{"formula": "the gas-phase dissociation GaF(NH2) → Ga(NH2) + F", "xc": "CCSD(T)//ωB97X-D3(BJ)", "remark": "not checked against measurements", "energy required to break the bond at T = 0 K [eV]": 3.50}